Simulation summary

Crystal & System & Functional & Remark & Result \\
\hline
unpassivated germanium (100) in the p(2×2) tilted-dimer structure & N atom (in NH2; bonded to 2 H, and to Ge of the surface) of the adsorbed product of the step NH3 → NH2* + H* (NH3 dissociates at a bond to H), 0.78 nm⁻² coverage & r2SCAN ΔSCF on r2SCAN+rVV10 geometries & the product may have lower forms & BE(N 1s) relative to E$_{vac}$ of the surface prior to adsorption (single-line experimental calibration) 402.56 eV \\
the gas-phase ligand exchange Nb(CH3)3Cl2 + Zn(C2H5)2 → Nb(C2H5)(CH3)2Cl2 + Zn(C2H5)(CH3) & - & r2SCAN-D4//ωB97X-D3(BJ) & not checked against measurements & enthalpy change from reactants to products at 298 K -16.0 kJ mol⁻¹ \\
a-In–Ga–Zn–O with cation ratio In:Ga:Zn = 1:1:2 & Zn atom (bonded to 4 O; 2.40 Å from the defect) at interstitial H (charge +1; as a hydroxyl; nearest metals Zn at 2.3 Å, Zn at 2.4 Å, Ga at 2.8 Å, Zn at 3.1 Å and Ga at 3.2 Å) & r²SCAN & such values missed their lab check; a learned potential made the glass & ⁶⁷Zn quadrupole coupling C_Q (eQV_zz/h) 26.8 MHz; quadrupole asymmetry parameter η 0.62 \\
additional titanium atom in an amorphous Si-rich SiN:H matrix with 13 atomic percent hydrogen & lowest-energy site per supercell, averaged over supercells & PBEsol on r2SCAN geometries & not checked against measurements; the glass is a bond-switching model; this method may prefer other sites; the guest binds to a flaw of the glass in some cells; inside a band & triple donor level (3+/2+) above E$_{v}$ -0.74 eV \\
polar orthorhombic (Pca21) ZrO2 with La on 3.12% of the cation sites and V on 3.12% of the cation sites & stress-free, one quasi-random Zr30LaVO64 cell, uniform polarization reversal with the polar and spacer layers swapping roles & HSE06 on r2SCAN+rVV10 geometries & not checked against measurements & transition-state energy for polarization switching, relative to the initial polar state 23.3 meV per formula unit \\
the aqueous oxidation of the Ge-Si bond of Ge(OH)3-SiH3 (a cluster model of SiGe) by H2SO5 & 3 further explicit waters, etchant at 1 mol/L, its parts already together, multistep oxidation & ωB97M-V/SMD//B3LYP-D4 & this method missed its lab check; ωB97M-V's barriers for Ge and SiGe are far above those from measured etch rates & gas-phase electronic energy component of the Gibbs free energy of activation at 25 °C -60.7 kJ mol⁻¹; implicit solvation term in ΔG‡ (25 °C) 68.0 kJ mol⁻¹; contribution of the zero-point energy change to the free energy of activation at 25 °C 4.2 kJ mol⁻¹; thermal enthalpy contribution to the Gibbs free energy of activation at 25 °C -3.8 kJ mol⁻¹; ΔG‡ − ΔH‡ at 25 °C (entropic term, −TΔS‡) 62.3 kJ mol⁻¹ \\
dissociation of adsorbed N$_{2}$H$_{4}$ into adsorbed NH$_{2}$NH and H on NH-precovered Ru(10$\bar{1}$5) (8.9 NH per nm²) & lateral cell area: 1.35 nm² & optB88-vdW//rev-vdW-DF2 & the same calculation in rev-vdW-DF2 missed its lab check on clean surfaces' barriers & activation energy from the adsorbed reactant 0.82 eV; activation barrier for the back reaction starting from separately adsorbed products 0.81 eV; difference in gas-referenced transition-state energy between the covered and clean surfaces (covered − clean) 1.07 eV \\
amorphous InZnO_x (In/Zn = 1/2) & O atom (bonded to 4 Zn; 3.45 Å from the defect) at interstitial H (charge -1; as H on metal; nearest metals Zn at 1.7 Å, Zn at 1.8 Å, In at 2.9 Å, Zn at 3.0 Å and Zn at 3.2 Å) & r²SCAN & not checked against measurements; a learned potential made the glass; usually not the lowest form at this charge; without the cell's charged background, about 0.2 eV higher per unit of positive charge; with the core hole its sign may differ & initial-state O 1s core-level binding energy shift relative to the O average in the defect-free film 0.25 eV; change in the atom's initial-state O 1s binding energy on introducing the defect -0.12 eV \\